Calculations on Cu_2/Si(100)-(2×1) with each dimer capped by one NH2 and one H, all NH2 groups lying along one side of the row (putative global minimum, unreacted with the surface) with r²SCAN+rVV10 (remark: this method missed its lab check; may include a change of the surface itself; an atom lies within the surface; a much lower form may have been missed; rests on an intact structure that is metastable against reacting with the surface) yield an excess energy per atom relative to the bulk metal of 1.45 eV and a binding energy per atom relative to free atoms (positive = bound) of 2.69 eV.
Calculations on one In atom on free-standing monolayer 1H-WSe2 with one W vacancy (where it lands from above) with r²SCAN+rVV10 yield a Bader charge of In of 0.63 e, a Hirshfeld magnetic moment of In of 0.01 Bohr magnetons, a total magnetic moment of 1 Bohr magnetons and a nearest-neighbor In–Se distance of 2.86 Å.
Calculations on clean RuO2(110) (in-plane supercell area: 1.18 nm2) with rev-vdW-DF2//r²SCAN+rVV10 yield a work function Φ of 5.77 eV.
Calculations on a defect pair of carbon on the silicon site and fluorine on the oxygen site in α-quartz SiO2 (charge +1, atom: C with 3 O at 1.28 to 1.29 Å, part of the defect) with PBEsol ΔSCF on r²SCAN geometries (remark: such values missed their lab check; less sure, as charge may have moved towards the hole) yield a C 1s BE shift referenced to the carbon-on-silicon defect with charge 0 of 0.91 eV.
Calculations on the reaction AlMe3 → AlMe2* + Me* (AlMe3 = trimethylaluminium) at a full inhibitor layer of aniline (bound by aniline → C6H6N* + ½ H2; 2.0 per nm²) on W (110), bare (1.48 nm² periodic slab model) with optB88-vdW//r²SCAN+rVV10 (remark: not checked against measurements) yield a reaction energy with the products still adsorbed, referenced to the separated reactants of -1.35 eV.
Calculations on interstitial Ge in diamond-cubic Ge [Fd-3m] (net spin 0 μB at charge +2 and 1 μB at charge +1) with DD-r²SCAN (remark: one charge is never the lowest (negative U)) yield a configuration-coordinate difference ΔQ between the q = +2 and q = +1 equilibrium geometries of 10.64 amu^½ Å and a ΔR_max between charge states +2 and +1 of 0.90 Å.
With scalar-relativistic LDA, we obtain for an isolated pair of neutral Na and V atoms (lowest electronic state found, relative to the separate atoms) (remark: not checked against measurements) an interaction energy at a separation of 0.15 Å of 8940.2 eV, an interaction energy at a separation of 0.2 Å of 5105.2 eV, an interaction energy at a separation of 0.25 Å of 3189.8 eV, an interaction energy at a separation of 0.3 Å of 2149.6 eV, an interaction energy at a separation of 0.35 Å of 1525.4 eV and an interaction energy at a separation of 0.4 Å of 1073.2 eV.
Calculations on single Nb atom on freestanding graphene containing a V6 pore (one missing hexagon) (at the site where it adsorbs) with r²SCAN+rVV10 (remark: the spin state depends on the k-mesh) yield a Hirshfeld magnetic moment of Nb of 1.58 Bohr magnetons and a total magnetic moment of 1 Bohr magnetons.
With ωB97M-V/SMD//B3LYP-D4, we obtain for the Hf–O bond-breaking reaction of the HfO2 model cluster Hf(OH)3-OHf(OH)3 with AcOH in water (3 additional explicit H₂O, etchant at 1 mol L⁻¹, path starting with binding of the new group at the metal center) (remark: this method missed its lab check; includes the metal's uptake of water; the metal may hold too few waters; forms with a further bridge, which can be much lower, were left out) an electronic energy of the reactant complex relative to the isolated reactants of -164.8 kJ mol⁻¹, a ΔE_elec of TS1 (Hf-O formation) vs. separated reactants of -155.0 kJ mol⁻¹, a first-intermediate electronic energy (after the metal binds a new group other than water, before bond cleavage) referenced to the reactants at infinite separation of -207.1 kJ mol⁻¹, an electronic energy of TS2 (H transfer) relative to the separated reactants of -171.0 kJ mol⁻¹, an Eel(INT2) − Eel(separated reactants) with the bond intact and a new non-H2O ligand on the metal of -168.4 kJ mol⁻¹ and an E_elec(TS3, Hf–O cleavage) − ΣE_elec(isolated reactants) of -162.5 kJ mol⁻¹.
With PBEsol ΔSCF on r²SCAN+rVV10 geometries, we obtain for a Cl atom (bonded to 2 Zn of the surface) of reacted MoO2Cl2 (split into ClMoO2 (on Ga and O) and Cl (on Zn)) on pristine surface of amorphous InGaZnO4 (adsorbed at an areal density of 0.86/nm²) (remark: not checked against measurements; one small patch, and a learned potential made the glass; other products may be lower) a Cl 2p3/2 binding energy shift relative to Cl bonded to Mo in gas-phase MoO2Cl2 of -1.95 eV.
Calculations on the reaction MoO2Cl(OH)(g) + e⁻ → MoO2Cl⁻(g) + OH(g) with ωB97M-V//ωB97X-D3(BJ) (remark: not checked against measurements; a ground state's spin is unsure) yield a thermochemical threshold Eth(0 K) of 1.93 eV.
Calculations on (diethylamino)trimethylsilane adsorbed on clean TiN(100) (1.16 nm² periodic slab model) with transition-state theory on r²SCAN+rVV10 (remark: not checked against measurements) yield an Arrhenius activation energy for molecular desorption (250 °C) of 0.91 eV, a log10 of the prefactor of molecular desorption in s⁻¹ at 250 °C of 19.3, a common logarithm of k_des in s⁻¹ for the molecularly adsorbed species leaving intact at 150 °C of 8.5, a common logarithm of k_des in s⁻¹ for the molecularly adsorbed species leaving intact at 250 °C of 10.6, a common logarithm of k_des in s⁻¹ for the molecularly adsorbed species leaving intact at 350 °C of 12.0 and a common logarithm of k_des in s⁻¹ for the molecularly adsorbed species leaving intact at 450 °C of 12.9.